Simulation summary

r2SCAN run on LaYPdPt in Amm2 finished: volume = 23.8 Å³ per atom